DFT results

| compound | symmetry | system | theory | result | experiment |
|---|---|---|---|---|---|
| PbSrHf2O6 | P4/mmm | at 12 GPa | SevenNet-l3i5 (machine-learned potential) | volume 13.4 Å³/atom | - |
| Sr$_2$ZrPbO$_6$ | P4/mmm | - | SevenNet-0 (machine-learned potential) | lowest optical phonon at the zone centre (negative if imaginary) -92.07 cm⁻¹ | - |
| ScAlN2 | P-4m2 | - | PBE | density 3.303 g/cm³; mean distance to the nearest neighbour 1.981 Å; lattice constant a 3.277 Å; lattice constant c 4.678 Å; mean distance from the Sc site to its 4 nearest neighbours 2.085 Å | - |
| hcp ruthenium | - | - | PBEsol | lattice constant a 2.691 Å; lattice constant c 4.241 Å; density 12.62 g/cm³; mean distance to the nearest neighbour 2.629 Å; shortest distance from Ru to another atom 2.629 Å | a = 2.71 Å (surface lattice constant of (0001)), density = 12.3 g/cm³ (hexagonal, 298 K) |